First-principles data

Q: What does GW (G₀W₀@PBE) give for AlGaN2 (P-6m2)?
A: The calculated smallest direct gap is 3.516 eV.

Q: What does RPBE give for MoO9W2 (Cmmm) (10 GPa)?
A: The calculated smallest direct gap is 0.990 eV.